At the DFT-PBE level, a (11-20)-oriented surface of trigonal ordered CdS0.5Se0.5 (P3m1) (4.3 Å thick) shows an ionization potential of 6.01 eV. At the r²SCAN+D3(BJ) level, a 2D sheet of monoclinic ordered Hf0.5Ti0.5S2 (C2/c) (1-layer-thick film) (remark: doubtful) shows a conduction-band effective mass of 0.57 m_0. At the DFT-PBE level, a Ga(Ge) center (site 1 of 8) in monoclinic ordered Ge0.8Si0.2 (Cm) (1 in every 24 substituted) shows an a of 6.979 Å, a cell parameter along the b axis of 4.030 Å, a unit cell dimension c of 16.66 Å, a ⟨dNN⟩ (dopant site, 4-fold coordination) of 2.470 Å and a volume change per atom of 0.105 %. According to DFT-PBE, a (010)-oriented surface of monoclinic PbSiGe2 (Cm) (8.4 Å thick) (remark: doubtful) has a density of electronic states g(E) within roughly 0.2 eV on either side of the Fermi level of 0.208 states/eV per atom.